crystal  system  method  remark  surface stress along the cell's 5.11 Å edge (positive if tensile) [N/m]  surface stress perpendicular to the cell's 5.11 Å edge (positive if tensile) [N/m]  magnitude of the shear surface stress along the cell's 5.11 Å edge [N/m]
m-Hf0.5Zr0.5O2 (010) slab in vacuum (P21/c, 3 cation layers)  layered order with Hf and Zr each on every other plane, no surface passivation  r2SCAN+rVV10  not checked against measurements; it may have no barrier to the lower form; only metastable  -1.76  1.25  1.34